Crystal & Space group & Functional & E_form [eV per atom] \\
\hline
ZnSnO3 (zinc metastannate) & R-3c & DFT (r2SCAN) & -1.73 \\
MoVGaO6 & P42nm & r2SCAN+U & -2.18 \\